Simulation summary

[MACE-MPA-0 (machine-learned potential)] Cu2GeS2Se [Imm2], +0.5% biaxial strain in the (001) plane: frequency of the lowest Γ-point optical mode (negative values denote imaginary frequencies) = 65.74 cm-1